crystal; symmetry; case; method; remark; result
Ge1 Sb2 Te4; -; neutral Te-on-Sb antisite (site 2 of 2) in a sheet, supercell of 28 atoms; DFT-PBEsol; doubtful; workfunction 5.11 eV
Al1 In1 P2; Cm, monoclinic; -; DFT-PBE; -; θ_D^el 377.6 K